DFT results

- bare anatase TiO2(101), F atom (bonded to Cl, and to Ti of the surface; one of 2 alike) of intact adsorbed ClF3, coverage 0.86 per nm²: r2SCAN ΔSCF on r2SCAN+rVV10 geometries (remark: its lab check passed, but had no case like this; at best metastable, as a reacted form is lower; less sure, as electrons probably drifted into a level that the hole pulls down) core-level F 1s binding energy (from the vacuum level of the adsorbate-free surface, calibrated to one measured line) 690.52 eV